Computed values

Crystal, Space group, Functional, Remark, "E_mix (ref. Ge2Sb2Se5 and Ge2Sb2S5, both Cm) [meV atom⁻¹]"
monoclinic Ge2Sb2Se3S2, Cm, PBE, doubtful: it includes the strain energy of another functional's geometry, 8.834